Simulation summary

## rutile (TiO2), substitutional vanadium impurity at the Ti site, charge 0, spin 1/2, about C2v symmetry, nucleus: O with 3 Ti at 1.91 to 2.02 Å, 4.62 Å from the atom with the most spin, mean of 4 alike
PBEsol on HSE06 geometries results
remark: its structure isn't quite that of the measured centre
isotropic ¹⁷O HFCC: -0.06 MHz
electron–nuclear dipolar coupling constant T for ¹⁷O (A∥ = A_iso + 2T): -0.23 MHz
e²qQ/h for ¹⁷O: 0.98 MHz
atomic spin population (Voronoi partitioning): 0.001 electrons

## the reaction Al(CH3)2(Cp)* → Al(CH3)(Cp)* + CH3* on Al/Cu-terminated η2-CuAl(001) (axes b < c < a)
optB88-vdW//rev-vdW-DF2 results
remark: the same calculation in rev-vdW-DF2 missed its lab check
activation energy from the adsorbed reactant: 0.08 eV
ETS relative to the gas-phase reactant: -1.55 eV

## aqueous hydrolysis by water of the Hf-O bond in the hafnium silicate cluster model Hf(OSiH3)2(OH)-OSiH3, hydrolysis in pure water, 3 additional explicit water molecules
LC-ωPBE-D3(BJ)/SMD//B3LYP-D4 results
remark: this method missed its lab check; includes the metal's uptake of water; the metal may hold too few waters; forms with a further bridge, which can be much lower, were left out
Gibbs free energy of the reactant complex relative to the separated reactants at 25 °C: -42.1 kJ/mol
Gibbs free energy of activation for Hf–O bond cleavage at 25 °C relative to the separated reactants: 14.0 kJ/mol
relative free energy of the product complex (PC) at 25 °C, with the sum of the isolated reactants set to zero: -19.3 kJ/mol

## GaN, Fe–B complex (Fe_Ga–B_Ga), charge 0, spin 5/2, about C1 symmetry, nucleus: Ga with 4 N at 1.95 to 1.96 Å, 3.21 Å from the atom with the most spin
r²SCAN on HSE06 geometries results
nuclear quadrupole coupling constant (NQCC) of gallium-69: 3.64 MHz
atomic spin population (Voronoi partitioning): 0.009 electrons

## F-bearing amorphous Al2O3, rearranged, one impact of a neutral 25 eV Ar atom, impact along the surface normal, aimed at 0.1 Å from the centre of the broadest gap between the top-lying atoms, b = 0.39 Å relative to Al 1.4 Å below the top and b = 1.55 Å relative to O 0.9 Å below the top, slab at 0 K, depths from the host's highest atom, sign negative above it
r²SCAN molecular dynamics results
remark: one trajectory, not a mean; a learned potential made the glass
E_kin,proj(t = 55.5 fs): 1.57 eV
E_kin,proj(t = 76.1 fs): 1.99 eV
E_kin,proj(t = 118.1 fs): 2.08 eV
E_kin,proj(t = 138.3 fs): 2.07 eV
E_kin,proj(t = 158 fs): 2.06 eV
E_kin,proj(t = 199.7 fs): 2.04 eV

## (01-12) surface of GaF3 with one extra GaF3 unit, reaction Ga* + TMEDA(g) → Ga(TMEDA)* (TMEDA = tetramethylethylenediamine) at the added Ga atom (originally bonded to 6 F), simulation cell with a 2.01 nm² cross-section parallel to the surface
rev-vdW-DF2//r²SCAN+rVV10 results
remark: not checked against measurements
ΔE_uptake of the ligand: -3.07 eV

## a shorted capacitor of tetragonal (P4mm) PbTiO3 (001) on SrO-ended SrRuO3(001) and under Pd(001), 17 cation planes thick, ending in TiO2, cubic perovskite SrRuO3 and fcc Pd strained to fit the film, abrupt single-domain model, polarized toward the top interface
r²SCAN+rVV10 results
remark: not checked against measurements; sensitive to spin; a band edge is near the Fermi level in r2SCAN+rVV10, so carriers may spill into the film
electric flux density at the center of the film: 40.7 μC/cm2

## the product complex of the gas-phase silylation Rh(MeCp)(chd) + SiH4 → Rh(SiH3)(chd) + MeCpH, singlet; MeCpH: 1-methylcyclopentadiene, chd: 1,3-cyclohexadiene
ωB97M-V//ωB97X-D3(BJ) results
remark: not checked against measurements
enthalpy relative to the separated reactants at 298 K: 19.0 kJ/mol

## amorphous indium gallium oxide with an atomic In:Ga ratio of 1:5, O atom (neighbours Ga at 1.86 Å (which has 4 O), Ga at 1.93 Å (5 O), In at 2.06 Å (5 O); 3.76 Å from the defect) at an O vacancy (charge 0; the missing O was bonded to 3 Ga; nearest metals Ga at 1.5 Å, Ga at 1.6 Å, Ga at 2.3 Å, In at 3.5 Å and Ga at 3.7 Å), 1 eV line broadening, absolute energy scale set by the measured peak of ZnO
r²SCAN with a full core hole results
remark: such values missed their lab check; a learned potential made the glass
O K-edge XANES onset energy at σ = 0.25 Mb: 532.28 eV
centroid energy of the O K-edge absorption spectrum between 528 and 548 eV: 538.63 eV
energy position of peak 1 of 2 in the O K-edge X-ray absorption near-edge structure: 535.2 eV
hν at the 2nd of 2 O K-edge absorption maxima: 541.1 eV

## In-Ga-Zn oxide (amorphous, 3:1:2 metal atomic ratio), Ga atom (with a share of the trapped electrons; neighbours O at 1.92, 1.94 and 2.05 Å; nearest metal In at 2.87 Å; 2.45 Å from the defect) at interstitial H (charge -1; as a hydroxyl; nearest metals Ga at 2.4 Å, Ga at 2.5 Å, In at 2.6 Å, In at 2.7 Å and Zn at 3.2 Å)
LAK on r²SCAN geometries results
remark: such values missed their lab check; a learned potential made the glass; it may ionize in a larger cell; metals trap two of the electrons, and in HSE06 such forms are almost never as stable as charge +1
quadrupole interaction constant C_Q of the ⁷¹Ga nucleus: 14.9 MHz
electric field gradient asymmetry parameter: 0.17

## S_C associated with H near the interface of SiO2 on 4H-SiC(11-20), 4H-SiC side, 2.2 Å from interface no. 1
DFT-r2SCAN results
remark: one site in one model; not checked against measurements
passivation energy E_pass vs. H2 molecules at EF = Ev + Eg/2 of 4H-SiC (exothermic if negative): -0.21 eV

## diamond cubic Si (space group Fd-3m), Pt on Si's site next to Se on Si's site, net spin 1 μB at charge +1 and 2 μB at charge 0
DD-r²SCAN results
remark: the spin is unsure; such barriers missed their lab check, and real ones can be far lower
Marcus barrier for electron capture in charge state +1: 0.25 eV
Marcus barrier for hole capture in charge state 0: 0.61 eV

## hydroxylated α-cristobalite SiO2(101) (single silanols, 4.9 OH/nm²), gain peak (mostly the O-H stretch of hydrogen-bonded OH bonded to Si) in the infrared difference spectrum (after less before, reacting groups only, field normal to the surface, 20 cm-1 line width) of the step O-SiMe3* + MgCp2 → O-Mg(C5H5)* + Si(C5H5)Me3 (earlier: SiMe3(NMe2) binds at O-H and loses NMe2 as HNMe2), cell covering 1.6 square nanometres
r²SCAN+rVV10 results
remark: not checked against measurements; the product may have lower forms
IR band strength gained per cell, quoted for a single line with the same peak height: 3.6 km/mol

## amorphous In-Ga-Zn oxide (In:Ga:Zn = 1:1:2), In atom (with a share of the trapped electrons; neighbours O at 2.10, 2.21, 2.22 and 2.64 Å; nearest metal Zn at 2.60 Å; 1.75 Å from the defect) at an O vacancy with one H 3.1 Å away (charge -1; as H on metal; the missing O was bonded to 2 Ga and 1 Zn; the metals nearest to the vacant site are In at 1.8 Å, Zn at 2.1 Å, Ga at 2.7 Å, In at 3.0 Å and Ga at 3.1 Å)
HSE06 ΔSCF on r²SCAN geometries results
remark: not checked against measurements; a learned potential made the glass; it may ionize in a larger cell; metals trap two of the electrons, and in HSE06 such forms are almost never as stable as charge +1; without the cell's charged background, about 0.2 eV higher per unit of positive charge
In 3d binding energy relative to the average for indium in the defect-free film: -0.73 eV

## monoclinic HfO2 (space group #14), N–N complex (N_O–N_O), at O sites with 4 Hf neighbors (average 2.20 Å) and 4 Hf neighbors (average 2.20 Å), spin moment 0 μB in the 0 charge state and 1 μB in the -1 charge state, with the 0 charge state in a metastable structure
HISS results
remark: one charge is never the lowest (negative U); a lower electronic state was found; such values missed their lab check
relaxation energy in charge state 0, from the equilibrium geometry of charge state -1: 2.63 eV
Huang–Rhys factor S for relaxation in charge state 0 from the geometry of charge state -1: 53
1D effective phonon energy ħΩ, charge 0, 0/-1 CCD: 47 meV
relaxation energy in charge state -1, from the equilibrium geometry of charge state 0: 3.39 eV
Huang–Rhys factor S for relaxation in charge state -1 from the geometry of charge state 0: 93
1D effective phonon energy ħΩ, charge -1, 0/-1 CCD: 35 meV

## the reaction BH3* + Cl* → BH2* + HCl* on Ru(0001) precovered with 5.9 Cl per nm², 1.02 nm² cell
harmonic transition-state theory on RPBE//rev-vdW-DF2 results
log10 of the forward rate constant in site⁻¹ s⁻¹ at 200 °C and unit coverages: -5.8
log10 of the forward rate constant in site⁻¹ s⁻¹ at 300 °C and unit coverages: -2.5
log10 of the forward rate constant in site⁻¹ s⁻¹ at 400 °C and unit coverages: -0.2
lg(k_rev/s⁻¹) at 300 °C, site-normalised, unit coverages: 2.0